Calculated properties

[HISS] fluorine substituting for oxygen in amorphous InGaZnO₄ generated with a cooling rate of 3 K/ps, where the host O had bonds of 1.82 Å to Ga, 1.91 Å to Zn and 2.07 Å to In (remark: a learned potential made the glass; not checked against measurements; one site in one model; the ion has left its site, so it's more like an interstitial near a neutral vacancy; includes a lasting rearrangement of the glass): transition level below conduction band (+1/-1) = -0.19 eV